Computed values

Within B2GP-PLYP-D3(BJ)//ωB97X-D3(BJ), the gas-phase dissociative ionization e⁻ + Rh(Me-amd)(C2H4)2 → Rh(C2H4)2⁺ + Me-amd + 2 e⁻ (Me-amd: N,N'-dimethylacetamidinato) (remark: not checked against measurements; a ground state's spin is unsure) is found to have a thermochemical threshold at 0 K of 10.45 eV. Within r²SCAN-D4//ωB97X-D3(BJ), the gas-phase dissociative ionization e⁻ + SiCpCl3 → SiCl3⁺ + Cp + 2 e⁻ (remark: not checked against measurements) is found to have a thermochemical threshold at 0 K of 10.87 eV. the electron-induced heterolytic dissociation SiCl₂(OH₂) → SiCl₂⁻ + H₂O⁺ in the gas phase was studied in CCSD(T)//ωB97X-D3(BJ) (remark: not checked against measurements), where its thermochemical threshold at 0 K equals 11.78 eV. the gas-phase dissociative ionization e⁻ + SiMe3 → SiMe2 + CH3⁺ + 2 e⁻ was studied in r²SCAN-D4//ωB97X-D3(BJ) (remark: not checked against measurements), where its thermochemical threshold at 0 K equals 12.95 eV. Within r²SCAN-D4//ωB97X-D3(BJ), ion-pair production in the gas phase (e + WHF → WH⁺ + F⁻ + e) (remark: not checked against measurements) is found to have a thermochemical threshold at 0 K of 10.59 eV. Within r²SCAN-D4//ωB97X-D3(BJ), the gas-phase dissociative ionization e⁻ + FeBr2(CO)4 → FeBr2(CO)3 + CO⁺ + 2 e⁻ (remark: not checked against measurements; a ground state's spin is unsure) is found to have a thermochemical threshold at 0 K of 15.73 eV. Within CCSD(T)//ωB97X-D3(BJ), the gas-phase dissociative electron attachment e⁻ + AlMePh → AlPh + CH3⁻ (remark: not checked against measurements) is found to have a thermochemical threshold at 0 K of 1.79 eV. Within PBE0-D3(BJ)//ωB97X-D3(BJ), the gas-phase ion-pair formation e⁻ + AlH(OMe) → Al(OMe)⁺ + H⁻ + e⁻ (remark: not checked against measurements) is found to have a thermochemical threshold at 0 K of 9.56 eV. the gas-phase ion-pair formation e⁻ + HfCl3(NEtMe) → HfCl2(NEtMe)⁺ (rearranged) + Cl⁻ + e⁻ was studied in PBE0-D3(BJ)//ωB97X-D3(BJ) (remark: not checked against measurements), where its thermochemical threshold at 0 K equals 8.14 eV. Within ωB97M-V//ωB97X-D3(BJ), the gas-phase dissociative electron attachment e⁻ + WSCl2 → WSCl⁻ + Cl (remark: not checked against measurements; a ground state's spin is unsure) is found to have a thermochemical threshold at 0 K of 2.30 eV. non-resonant production of the C⁺/Br⁻ ion pair by electron impact on gaseous CBr was studied in ωB97M-V//ωB97X-D3(BJ) (remark: not checked against measurements), where its thermochemical threshold at 0 K equals 11.39 eV. Within B2GP-PLYP-D3(BJ)//ωB97X-D3(BJ), the gas-phase ion-pair formation e⁻ + HNsBu2 → CH3CH2CH(CH3)NH⁺ (rearranged) + CH3CHCH2CH3⁻ + e⁻ (parent molecule: di-sec-butylamine) (remark: not checked against measurements) is found to have a thermochemical threshold at 0 K of 8.29 eV. Within CCSD(T)//ωB97X-D3(BJ), the gas-phase ion-pair formation e⁻ + 4-MeC6H4NH2 → C7H8N⁺ (SMILES Cc1ccc([NH])cc1) + H⁻ + e⁻ (parent molecule: 4-methylaniline) (remark: not checked against measurements) is found to have a thermochemical threshold at 0 K of 10.68 eV. the gas-phase dissociative ionization e⁻ + SiCl2(OMe2) → SiCl2⁺ + Me2O + 2 e⁻ was studied in r²SCAN-D4//ωB97X-D3(BJ) (remark: not checked against measurements), where its thermochemical threshold at 0 K equals 9.99 eV. Within PBE0-D3(BJ)//ωB97X-D3(BJ), the appearance of F⁺ from gaseous RuF(OH) under electron impact (co-products: Ru(OH) + 2 e⁻) (remark: not checked against measurements) is found to have a thermochemical threshold at 0 K of 22.51 eV. Within r²SCAN-D4//ωB97X-D3(BJ), the gas-phase dissociative electron attachment e⁻ + GeMeI → GeI⁻ + CH3 (remark: not checked against measurements) is found to have a thermochemical threshold at 0 K of 0.83 eV.